Computed values

Formula	Space group	Theory	Remark	Result
GeO₂	No. 20	r2SCAN	-	m_e* (DOS) 0.48 mₑ; N_c at 300 K 8.3e+18 per cm³; gap to the next-higher conduction band 1.77 eV; hole effective mass 4.7 mₑ; effective hole mass for density of states calculations 11 mₑ; 300 K effective density of valence-band states N_V 9.7e+20 per cm³
TaNb₂Mo₂	No. 63	r2SCAN	-	real part of the dielectric constant at a wavelength of 633 nm -4.3; ε_2 at 633 nm 24
SrAgZn₂	No. 160	r2SCAN	metallic, and in good metals electrons carry most of the heat	B/G 2.37; longitudinal wave speed c_L 3.52 km/s; shear wave velocity 1.83 km/s; average acoustic velocity 2.04 km/s; Debye temperature θ_D 212 K; theoretical minimum κ_L 0.49 W/m·K
NiIrCu	No. 63	r2SCAN	-	DOS at E_F with SOC 0.94 per eV per atom; cohesive energy with SOC 4.88 eV/atom